- SbAs3Se6 (P21/m), +1.6% uniaxial strain along [100], other dimensions held: HSE06+D3 calculated minimum vertical band gap 1.200 eV, E(ε) − E(0) 0.652 meV atom⁻¹, uniaxial tensile stress (negative in compression) 0.555 GPa
- C5H14ClN3 (P21/c), at 6 GPa: HSE06+D3 calculated minimum vertical band gap 5.855 eV